r2SCAN+rVV10 gives the reaction Hf(NMe2)4 → C8H23HfN4* + H* (by C-H scission; Hf(NMe2)4 = tetrakis(dimethylamido)hafnium) at a full inhibitor layer of isopropanol (bound by iPrOH → C3H7O* + ½ H2; 4.0 per nm²) on clean (110) facet of W (1.48 nm² cell) a QTAIM charge of the reacting W atom at the transition state of 0.29 e, a QTAIM charge of the reacting C atom at the transition state of 0.19 e and a QTAIM charge of the reacting H atom at the transition state of -0.21 e.